{"formula": "copper indium tin selenide (CuInSnSe4)", "sg": "I-4", "case": "(101) surface plane", "xc": "r²SCAN+rVV10", "remark": "may be polar", "γ_surf [J m⁻²]": 0.59}
{"formula": "TlBi2Te", "sg": "P4/mmm", "case": "(310) surface", "xc": "r²SCAN+rVV10", "remark": "perhaps lowered by a distortion", "γ_surf [J m⁻²]": 0.38}